Calculated properties

crystal; space group; functional; remark; energy of mixing from ScRh2Si2 and ScCu2Si2 in the I4/mmm structure [meV/atom]
ScCuRhSi2; F222, No. 22; DFT (LDA); doubtful: it includes the strain energy of another functional's geometry; 44.73